First-principles data

formula & space group & functional & density of states within about 0.2 eV of the Fermi energy [states/eV per atom] \\
\hline
Ba2ScO4 & I4/mmm & r²SCAN+SOC & 1.143 \\